Calculated properties

[HSE12s] Ag2LaZn2(100) surface in I4/mmm, tetragonal, film 6.4 angstroms in thickness: density of states N(E) averaged over approximately E_F ± 0.2 eV = 0.614 states/eV per atom
[DFT (LDA)] HfScZn2 in Fm-3m, cubic: density of states N(E) averaged over approximately E_F ± 0.2 eV = 0.927 states/eV per atom, ⟨v_F⟩ = 2.505 10⁵ m/s
[DFT (PBEsol)] CuZnBi in F-43m, (110) surface, 8.7 Å film: density of states N(E) averaged over approximately E_F ± 0.2 eV = 0.167 states/eV per atom
[DFT (PBEsol)] AgAuPdSn in F-43m, cubic: density of states N(E) averaged over approximately E_F ± 0.2 eV = 0.371 states/eV per atom, ⟨v_F⟩ = 8.984 10⁵ m/s, elastic constant C11 = 135.5 GPa, elastic constant C12 = 136.1 GPa, elastic constant C44 = 52.27 GPa
[vdW-DF] sodium ozonide(010) surface in Imm2, orthorhombic, film 10.8 angstroms in thickness: density of states N(E) averaged over approximately E_F ± 0.2 eV = 0.362 states/eV per atom
[DFT (PBEsol)] Ag8In2Mg(100) surface in C2/m, monoclinic, film 7.2 angstroms in thickness (remark: doubtful): density of states N(E) averaged over approximately E_F ± 0.2 eV = 0.309 states/eV per atom
[DFT (r2SCAN)] γ-MoNi3(001) surface, film 4.4 angstroms in thickness: density of states N(E) averaged over approximately E_F ± 0.2 eV = 0.664 states/eV per atom
[r2SCAN+SOC] AuHf4N2Zn(11-20) surface in P-6m2, hexagonal, film 8.0 angstroms in thickness: density of states N(E) averaged over approximately E_F ± 0.2 eV = 0.512 states/eV per atom